Calculated properties

compound, symmetry, case, experiment, method, remark, result
K2MgSnTe4, I-42m, -, -, DFT-PBEsol, doubtful, static k value 11.5
TeO2, C2/c, "point defect Fe(Te), site fraction 1/8", undoped TeO2 (amorphous): optical gap 3.79 eV (UV optical absorption), DFT-HSE06, -, calculated widest band gap in the vicinity of the Fermi level 1.369 eV; calculated HOMO-LUMO gap 1.369 eV; total spin magnetic moment of the cell 4 μ_B; largest local spin magnetic moment μ_spin 3.562 μ_B
Au4Si (gold silicide), C2221, "(001) face, 3.9 Å thick film", -, DFT-PBEsol, -, calculated bandgap energy 0.00 eV
intermetallic Mo2Cr, P-3m1, -, -, DFT-r2SCAN, -, density of electronic states g(E) within roughly 0.2 eV on either side of the Fermi level 0.651 states/eV per atom; mean carrier speed at the Fermi energy 6.304 10⁵ m/s
WSSe, Pmma, "ultrathin sheet, 1 ML", -, DFT-r2SCAN, -, EA 3.80 eV
Mg2Cd3STe4, Imm2, "(100) face, 4.5 Å thick film", -, HSEsol, -, calculated smallest direct gap 3.208 eV
YInSe2 (yttrium indium selenide), R3m, "(11-20) face, 8.1 Å thick film", -, HISS, -, calculated smallest direct gap 2.242 eV
Co17NiP9 (cobalt nickel phosphide), Cm, -, -, DFT-PBEsol, -, density of electronic states g(E) within roughly 0.4 eV on either side of the Fermi level 0.958 states/eV per atom; spin polarization around the Fermi energy -46.75 %; largest local spin magnetic moment μ_spin 0.913 μ_B
Si8C7Ge, Pmm2, "point defect Va(Si) (q = 0) (site 4 of 6), 32-atom cell, μ_i = μ_i(pure element)", -, r²SCAN+D3(BJ), -, ΔE_f 6.03 eV
PtN2 (platinum nitride), Pa-3, "(001) face, 12.0 Å thick film", -, DFT-PBEsol, -, electron work function 5.02 eV
h-BN, P63/mmc, "point defect Pb(B), site fraction 1/24", -, r²SCAN+rVV10, -, substitutional energy 8.09 eV
Y4SbP2Bi, P4/mmm, -, -, PET-OMat-S (machine-learned potential), -, V/N 26.9 Å³ per atom
TaNb2VC2 (tantalum niobium vanadium carbide), P3m1, "(11-20) face, 7.7 Å thick film", -, DFT-r2SCAN, -, surface formation energy 3.28 J/m²
Ag2NiGaF8 (silver nickel gallium fluoride), Cmmm, "point defect Cd(Ag), site fraction 1/4", -, DFT (LDA), -, density of electronic states g(E) within roughly 0.4 eV on either side of the Fermi level 0.480 states/eV per atom; spin polarization around the Fermi energy -27.35 %; total spin magnetic moment of the cell 3.823 μ_B; largest local spin magnetic moment μ_spin 1.697 μ_B
Zr6CuAs2 (zirconium copper arsenide), -, "(10-10)-oriented film, film thickness ~13 Å, plane indexed on the ordered lattice", -, DFT-r2SCAN, -, density of electronic states g(E) within roughly 0.2 eV on either side of the Fermi level 0.965 states/eV per atom
Y2BiO2 (yttrium bismuth oxide), I4/mmm, "point defect Zn(Bi), site fraction 1/5", -, DFT-r2SCAN, -, density of electronic states g(E) within roughly 0.4 eV on either side of the Fermi level 0.174 states/eV per atom
CdFe2O4 (cadmium iron oxide), I41/amd, "point defect Va(Cd) (q = 0), 28-atom cell, μ_i = μ_i(pure element)", -, TPSS, doubtful: it includes the strain energy of another functional's geometry, ΔE_f 2.31 eV
intermetallic Sc3CoZn2, P4/mmm, "(110) face, 9.0 Å thick film", -, BEEF-vdW, -, electron work function 3.81 eV
TiPdZn2, F-43m, "(110) surface, 6.5 Å film", -, r²SCAN+SOC, -, density of electronic states g(E) within roughly 0.2 eV on either side of the Fermi level 0.810 states/eV per atom
Ca2CoC2N2, C2/c, "point defect Mn(Co), site fraction 1/4", -, DFT-HSE06, doubtful: it includes the strain energy of another functional's geometry, substitutional energy -0.30 eV
KGdTe4 (potassium gadolinium telluride), P4/nbm, "(100) face, 13.5 Å thick film", -, DFT-HSE06, -, calculated bandgap energy 1.40 eV
intermetallic CsRbPb2Bi2, Imm2, "(010) face, 14.0 Å thick film", -, N12, -, EA 2.63 eV
Sc2TiMnSi2, P-4m2, "(001) surface, 14.1 Å film", -, DFT-PBEsol, -, average nearest-neighbor distance 2.595 Å; slab thickness d between the centres of the outermost atoms 11.72 Å; min. internuclear distance 2.528 Å
As2Te3, -, "neutral As vacancy in a sheet, 35-atom cell", -, DFT (LDA), -, electron work function 5.24 eV